Simulation summary

When substitutional Al on the Si site near the interface of SiO₂ on the polar faces of Al₀.₂₅Ga₀.₇₅N (Al₀.₂₅Ga₀.₇₅N(000-1)/a-SiO₂, N face, interface 2, 5.7 Å into a-SiO₂, site coordinated by 4 O) is calculated with HSE06 (remark: one site in one model; a metastable level; includes a wider rearrangement of the stack; involves a charge at which the stack's own anions bond to each other; not converged with the cell's size; this method missed its lab check), the E(+2/+1) − EV, with EV of Al₀.₂₅Ga₀.₇₅N is 0.73 eV, the distance below the Al₀.₂₅Ga₀.₇₅N CBM of the Fermi level at which charge states +2 and +1 have equal formation energy is 2.99 eV, the +2/+1 trap level above the valence band edge of amorphous SiO₂ is 1.56 eV and the trap depth below the conduction band of amorphous SiO₂, +2/+1 transition is 5.91 eV.